Calculated properties

HISS run on HfMnIr2Co2Ga2 [P-4m2, tetragonal] finished: density of electronic states g(E) within roughly 0.2 eV on either side of the Fermi level = 0.236 states/eV per atom, degree of spin polarisation around E_F = -8.27 %, largest single-site spin moment (m_max) = 3.876 Bohr magnetons
PBEsol run on LuPd3Au [P1, triclinic], P1 ordering, 44% unlike pairs finished: formation energy per atom = -0.64 eV per atom
r²SCAN+D3(BJ) run on 2H-TaS2 [P63/mmc], -0.5% biaxial strain in the (0001) plane finished: lattice strain perpendicular to the (0001) planes = 0.132 %
PBEsol run on MgV5O12 [C2, monoclinic], uniaxial [100] strain of -2% finished: net magnetization = 0.17 μB/atom
PBEsol run on HfTiMo2N2 [Pm, monoclinic], +6.75% shear, axes [001] and [010] finished: theoretical bandgap = 0.00 eV
r2SCAN run on Ca2Zn6SiGe [Amm2, orthorhombic] finished: density of electronic states g(E) within roughly 0.2 eV on either side of the Fermi level = 0.253 states/eV per atom
PBEsol+SOC run on Mn4Co3Ni [P4/mmm, tetragonal] finished: net magnetization = 2.07 μB/atom
PBEsol run on La3Y2AlO9 [P3m1, trigonal] finished: formation energy per atom = -3.28 eV per atom
vdW-DF-cx run on CaSnTe2 [P4/mmm, tetragonal] (remark: doubtful) finished: theoretical direct band gap = 0.358 eV
v2-sregTM run on Y2FePt3Si4 [P-4m2, tetragonal] finished: density of electronic states g(E) within roughly 0.2 eV on either side of the Fermi level = 0.388 states/eV per atom
PET-OMat-S (machine-learned potential) run on VAl4 [I4/m, tetragonal] (remark: without LO-TO splitting) finished: highest optical phonon frequency at Γ = 344 cm^-1
LDA run on Hf2TiSe4Te2 [C2/m, monoclinic] (remark: doubtful: it includes the strain energy of another functional's geometry) finished: formation energy per atom = -1.06 eV per atom